surface reaction CH3CH2OH(ads) + F(ads) → CH3CH2O(ads) + HF(ads) on Rh(111) bearing 9.9 preadsorbed F per nm², 1.01 nm² cell
functional: RPBE//rev-vdW-DF2
activation barrier from the separately adsorbed reactants: 0.68 eV